DFT results

* L12-ordered Mn3Ir: vdW-DF-cx ΔHf -0.2 eV/atom
* rhombohedral boron carbide [R-3m]: optB88-vdW rigidity modulus μ of the isotropic aggregate 179 GPa, isotropic modulus of elasticity E 425 GPa, orientation-averaged Poisson's ratio 0.186, elastic modulus C11 499 GPa, elastic modulus C12 108 GPa, elastic modulus C13 72.6 GPa [expt.: shear modulus 187 GPa (ceramic), Young's modulus 448 GPa (293 K), Poisson's ratio 0.207 (B4C type)]
* scheelite-type sodium periodate: GGA-PBE static dielectric constant κ 9 [expt.: static permittivity 6.3 (scheelite structure, polycrystal, 298 K)]
* K3SbS4 [Cmc21]: r²SCAN+D3 calculated minimum direct energy gap 2.70 eV